First-principles data

Calculations on MgMnCo2 (space group P4/mmm) with r²SCAN+rVV10 yield an energy of formation of 0.12 eV per atom.
Calculations on SrN3I (space group P21/m) with r²SCAN+D3(BJ) yield a volume of 20.3 Å³ per atom.
Calculations on Zr3ZnN (space group Pm-3m) with HISS+SOC yield a density of states within about 0.2 eV of the Fermi level of 0.352 states/eV per atom.
Calculations on Sc2TiZnN (space group P4/mmm) with PBEsol yield a volume of 15.4 Å³ per atom.
With r²SCAN+rVV10, we obtain for SrBeSbH (space group P3m1) (ε_[0001] = +1.5%, uniaxial) an energy relative to the unstrained cell of 0.972 meV/atom and a uniaxial stress, positive in tension of 1.143 GPa.
With HSEsol, we obtain for Ca2PbWO6 (space group C2/m) (remark: doubtful: the cell and its end members may not have kept one structure) an energy of mixing from Ca3WO6 and Pb3WO6 in the C2/m structure of 62.75 meV/atom.
With PBEsol, we obtain for CrCdInF6 (space group P312) (fixed MoCdInF6 cell) a lowest optical phonon at the zone centre (negative if imaginary) of 39.34 cm⁻¹.
Calculations on LuCuSi (space group P63mc) ((0001) biaxial strain, ε = +3%) with PET-OMat-S (machine-learned potential) yield an energy relative to the unstrained cell of 14.72 meV/atom and a mean in-plane stress, positive in tension of 5.018 GPa.
Calculations on LaMo2Si2C (space group P4/mmm) with PBEsol yield an elastic constant C33 of 300.7 GPa, an elastic constant C44 of 96.58 GPa, a Poisson's ratio (Hill average) of 0.249, a longitudinal speed of sound in a polycrystal of 6.866 km/s, a transverse speed of sound in a polycrystal of 3.970 km/s and an elastic Debye temperature of 520.6 K.
Calculations on Mg3Y2La (space group P4/mmm) with rMS-RPBEl yield a volume of 29.3 Å³ per atom.
With PET-MAD-S 1.6 (machine-learned potential), we obtain for Li4AgCl5 (space group R3m) (ε_[1-100] = -2%, uniaxial) an energy relative to the unstrained cell of 0.565 meV/atom and a uniaxial stress, positive in tension of -0.388 GPa.
Calculations on Sc3NiAl5 (space group P-62m) with PBEsol+DMFT yield a largest lasting moment of a d shell in the paramagnet of 0.000 μB, a largest instantaneous moment of a d shell of 0.987 μB and a mass enhancement of the quasiparticles of 1.024.
With PBEsol, we obtain for Lu2Mn3NiSn4 (space group C222) (on the lattice of Lu2Mn3NiGe4) (remark: without LO-TO splitting) a top optical phonon of 393 cm⁻¹.
Calculations on TiIrHgAl (space group F-43m) with PET-MAD-S 1.6 (machine-learned potential) yield a volume of 16.0 Å³ per atom.
Calculations on LiHf2N3 (space group P-3m1) with PBEsol yield an elastic constant C13 of 40.87 GPa, an elastic constant C33 of 203.7 GPa, an elastic constant C44 of 51.55 GPa, a Poisson's ratio (Hill average) of 0.241, a longitudinal speed of sound in a polycrystal of 5.249 km/s and a transverse speed of sound in a polycrystal of 3.067 km/s.
Calculations on ordered AlP0.8As0.2 (space group Imm2) with GFN1-xTB (tight binding) (remark: without LO-TO splitting) yield a top optical phonon of 410 cm⁻¹.